Calculations on N on O's site next to N on O's site in monoclinic HfO2 in P21/c (in its lowest form at each charge) with HSE06 (remark: the supercell may bias an open shell's anisotropy; not checked against measurements) yield a strain derivative of the defect formation energy, dE_f/dε, for biaxial tension in the (001) plane, q = +3, EF at the VBM of -11 meV/% and a strain sensitivity of the charged-state formation energy at the VBM, q = +3, uniaxial tensile stress along [100], signed per unit tensile strain of 30 meV/%.

With r2SCAN, we obtain for the C_O-Ge_Si complex in quartz (silica) in No. 154 (most favourable atomic arrangement for each defect charge) (remark: the supercell may bias an open shell's anisotropy; not checked against measurements) a strain derivative of the defect formation energy, dE_f/dε, for biaxial tension in the (001) plane, q = -1, EF at the VBM of -60 meV/%, a strain derivative of the defect formation energy for uniaxial stress along [100] (tensile strain positive), charge state -1, EF at the VBM, minimum over defect orientations of -49 meV/% and a maximum strain derivative of the defect formation energy over orientations, uniaxial tension along [100], charge state -1, Fermi level at the VBM of -13 meV/%.